DFT results

[LAK on r²SCAN geometries] low-density amorphous structure of InGaZnO4 at 4.75 grams per cubic centimetre, Ga atom (with a share of the trapped electrons; neighbours O at 1.89, 1.93 and 1.94 Å; nearest metal Zn at 2.82 Å; 1.9 Å from the defect) at an O vacancy (charge 0; the missing O was bonded to 2 In, 1 Ga and 1 Zn; nearest metals Zn at 1.8 Å, Ga at 1.9 Å, In at 2.6 Å, In at 2.6 Å and Ga at 3.3 Å) (remark: such values missed their lab check; a learned potential made the glass; the sign means little, as η is near 1): ⁷¹Ga QCC (C_Q) = -13.4 MHz, η (EFG) = 0.96